| Crystal | Symmetry | System | Method | Unit cell dimension a [angstrom] | b-axis lattice constant [angstrom] | Length of lattice vector c [angstrom] | Theoretical density [g/cm3] | Average nearest-neighbor distance ⟨d_NN⟩ [angstrom] | Shortest Se nearest-neighbour distance [angstrom] |
|---|---|---|---|---|---|---|---|---|---|
| Pb2SnSeTe2 | Cm, No. 8 | -2.25% biaxial strain in the (100) plane | r²SCAN | 23.82 | 4.393 | 7.709 | 7.549 | 3.051 | 2.967 |